TlLa3O6 (space group Cmc21)
functional: r2SCAN+SOC
SOC-induced valence-band spin splitting: 60 meV
energy separation of the spin-split conduction bands: 0.00 meV

SrYAl3O7 (space group Cmm2)
functional: r2SCAN+SOC
SOC-induced valence-band spin splitting: 2 meV
energy separation of the spin-split conduction bands: 0.00 meV

K2Li2PbO4 (space group C2/m)
functional: r2SCAN+SOC
SOC-induced valence-band spin splitting: 0.00 meV
α (VB spin splitting): 0.00 eV Å
energy separation of the spin-split conduction bands: 0.00 meV
linear spin-splitting coefficient of the conduction band: 0.00 eV Å

CsAgYCl5 (space group C2/c)
functional: r2SCAN+SOC
SOC-induced valence-band spin splitting: 0.00 meV
α (VB spin splitting): 0.00 eV Å
energy separation of the spin-split conduction bands: 0.00 meV
linear spin-splitting coefficient of the conduction band: 0.00 eV Å

MgTa2O6 (space group Pbcn)
functional: r2SCAN+SOC
SOC-induced valence-band spin splitting: 0.00 meV
α (VB spin splitting): 0.00 eV Å
energy separation of the spin-split conduction bands: 0.00 meV
linear spin-splitting coefficient of the conduction band: 0.00 eV Å

Li2CdSiO4 (space group Pmn21)
functional: r2SCAN+SOC
SOC-induced valence-band spin splitting: 0.00 meV
energy separation of the spin-split conduction bands: 0.00 meV

Cs3KCd2Br8 (space group P-3m1)
functional: r2SCAN+SOC
SOC-induced valence-band spin splitting: 0.00 meV
α (VB spin splitting): 0.00 eV Å
energy separation of the spin-split conduction bands: 0.00 meV
linear spin-splitting coefficient of the conduction band: 0.00 eV Å

Ca2GaRhO5 (space group Cmc21)
functional: r2SCAN+SOC
SOC-induced valence-band spin splitting: 11 meV
α (VB spin splitting): 0.10 eV Å
energy separation of the spin-split conduction bands: 0.00 meV

MgAl2S4 (space group I-4)
functional: r2SCAN+SOC
SOC-induced valence-band spin splitting: 5 meV
energy separation of the spin-split conduction bands: 0.00 meV

Tl2Pb2USe6 (space group C2/m)
functional: r2SCAN+SOC
SOC-induced valence-band spin splitting: 0.00 meV
α (VB spin splitting): 0.00 eV Å
energy separation of the spin-split conduction bands: 0.00 meV
linear spin-splitting coefficient of the conduction band: 0.00 eV Å

Rb2PtCl2F4 (space group I4/mmm)
functional: r2SCAN+SOC
SOC-induced valence-band spin splitting: 0.00 meV
α (VB spin splitting): 0.00 eV Å
energy separation of the spin-split conduction bands: 0.00 meV
linear spin-splitting coefficient of the conduction band: 0.00 eV Å

C9H10BF4NO2 (space group P-1)
functional: r2SCAN+SOC
SOC-induced valence-band spin splitting: 0.00 meV
α (VB spin splitting): 0.00 eV Å
energy separation of the spin-split conduction bands: 0.00 meV
linear spin-splitting coefficient of the conduction band: 0.00 eV Å

InIrF6 (space group C2/m)
functional: r2SCAN+SOC
SOC-induced valence-band spin splitting: 0.00 meV
α (VB spin splitting): 0.00 eV Å
energy separation of the spin-split conduction bands: 0.00 meV
linear spin-splitting coefficient of the conduction band: 0.00 eV Å

Na2PbHgCl6 (space group R3)
functional: r2SCAN+SOC
SOC-induced valence-band spin splitting: 4 meV
α (VB spin splitting): 0.07 eV Å
energy separation of the spin-split conduction bands: 12 meV
linear spin-splitting coefficient of the conduction band: 0.26 eV Å

C16H24Br2N4O2S2 (space group P-1)
functional: r2SCAN+SOC
SOC-induced valence-band spin splitting: 0.00 meV
α (VB spin splitting): 0.00 eV Å
energy separation of the spin-split conduction bands: 0.00 meV
linear spin-splitting coefficient of the conduction band: 0.00 eV Å

Mg2Ga2Se2S3 (space group P-3m1)
functional: r2SCAN+SOC
SOC-induced valence-band spin splitting: 0.00 meV
α (VB spin splitting): 0.00 eV Å
energy separation of the spin-split conduction bands: 0.00 meV
linear spin-splitting coefficient of the conduction band: 0.00 eV Å

KZn(CO3)F (space group P-6c2)
functional: r2SCAN+SOC
SOC-induced valence-band spin splitting: 0.00 meV
energy separation of the spin-split conduction bands: 0.00 meV

Y3CuGeSe7 (space group P63)
functional: r2SCAN+SOC
SOC-induced valence-band spin splitting: 120 meV
energy separation of the spin-split conduction bands: 3 meV

Cs2Na2P2Se6 (space group C2/m)
functional: r2SCAN+SOC
SOC-induced valence-band spin splitting: 0.00 meV
α (VB spin splitting): 0.00 eV Å
energy separation of the spin-split conduction bands: 0.00 meV
linear spin-splitting coefficient of the conduction band: 0.00 eV Å

C10H18O7 (space group P21)
functional: r2SCAN+SOC
SOC-induced valence-band spin splitting: 1 meV
energy separation of the spin-split conduction bands: 0.00 meV

Ac2O2Se (space group P-3m1)
functional: r2SCAN+SOC
SOC-induced valence-band spin splitting: 0.00 meV
α (VB spin splitting): 0.00 eV Å
energy separation of the spin-split conduction bands: 0.00 meV
linear spin-splitting coefficient of the conduction band: 0.00 eV Å

K2TiO2S (space group C2/c)
functional: r2SCAN+SOC
SOC-induced valence-band spin splitting: 0.00 meV
α (VB spin splitting): 0.00 eV Å
energy separation of the spin-split conduction bands: 0.00 meV
linear spin-splitting coefficient of the conduction band: 0.00 eV Å

SrHfO3 (space group Imma)
functional: r2SCAN+SOC
SOC-induced valence-band spin splitting: 0.00 meV
α (VB spin splitting): 0.00 eV Å
energy separation of the spin-split conduction bands: 0.00 meV
linear spin-splitting coefficient of the conduction band: 0.00 eV Å

K4Y3ScS8 (space group R-3m)
functional: r2SCAN+SOC
SOC-induced valence-band spin splitting: 0.00 meV
α (VB spin splitting): 0.00 eV Å
energy separation of the spin-split conduction bands: 0.00 meV
linear spin-splitting coefficient of the conduction band: 0.00 eV Å

C14H10O2N2Cl2 (space group P-1)
functional: r2SCAN+SOC
SOC-induced valence-band spin splitting: 0.00 meV
α (VB spin splitting): 0.00 eV Å
energy separation of the spin-split conduction bands: 0.00 meV
linear spin-splitting coefficient of the conduction band: 0.00 eV Å

Cu2C5NH4SCl (space group Pc)
functional: r2SCAN+SOC
SOC-induced valence-band spin splitting: 12 meV
energy separation of the spin-split conduction bands: 0.00 meV

CsZn2In2F7 (space group R32)
functional: r2SCAN+SOC
SOC-induced valence-band spin splitting: 0.00 meV
energy separation of the spin-split conduction bands: 0.00 meV

InHf3F15 (space group R-3c)
functional: r2SCAN+SOC
SOC-induced valence-band spin splitting: 0.00 meV
α (VB spin splitting): 0.00 eV Å
energy separation of the spin-split conduction bands: 0.00 meV
linear spin-splitting coefficient of the conduction band: 0.00 eV Å

Pd2S3 (space group Cmcm)
functional: r2SCAN+SOC
SOC-induced valence-band spin splitting: 0.00 meV
α (VB spin splitting): 0.00 eV Å
energy separation of the spin-split conduction bands: 0.00 meV
linear spin-splitting coefficient of the conduction band: 0.00 eV Å

C20H32CdN4O6S2 (space group P-1)
functional: r2SCAN+SOC
SOC-induced valence-band spin splitting: 0.00 meV
α (VB spin splitting): 0.00 eV Å
energy separation of the spin-split conduction bands: 0.00 meV
linear spin-splitting coefficient of the conduction band: 0.00 eV Å

Ca2AsI (space group R-3m)
functional: r2SCAN+SOC
SOC-induced valence-band spin splitting: 0.00 meV
α (VB spin splitting): 0.00 eV Å
energy separation of the spin-split conduction bands: 0.00 meV
linear spin-splitting coefficient of the conduction band: 0.00 eV Å

Rb2Ca2USe6 (space group C2/m)
functional: r2SCAN+SOC
SOC-induced valence-band spin splitting: 0.00 meV
α (VB spin splitting): 0.00 eV Å
energy separation of the spin-split conduction bands: 0.00 meV
linear spin-splitting coefficient of the conduction band: 0.00 eV Å